| Compound | Case | Method | Remark | Diffusion barrier for 10 Å of travel starting at the global-minimum site [eV] |
|---|---|---|---|---|
| amorphous La$_{2}$Hf$_{2}$O$_{7}$ with one added Al atom | defect charge +1, ensemble average over cells | DFT (r2SCAN) | not checked against measurements; a learned potential made the glass; charge or spin leaves the guest in some cells; a lower path may be missing | 2.54 |